First-principles data

With r2SCAN+rVV10, we obtain for an α-In₂Se₃-like In₂S₃ homobilayer in AcBbA BcCaB registry (bottom layer tetrahedral side up, top layer tetrahedral side down) (under 2 GPa of vertical compressive stress, atomic planes lettered upward, capitals mark anions) (remark: not checked against measurements; a layer's own planes slip at some shifts, so it may keep its form only by symmetry) an interlayer spacing d (between the facing atomic planes) of 2.759 Å, an electrostatic potential of the top vacuum region relative to the bottom one of 27.2 mV, an interlayer shear mode of rigid layers of 20.9 cm-1, a LB mode frequency (rigid-layer approximation) of 36.7 cm-1, a change in average atomic-site electrostatic potential from the bottom layer to the top layer of 27.2 mV and an electron transfer from the bottom layer to the top layer of -0.01 ×10¹² cm⁻².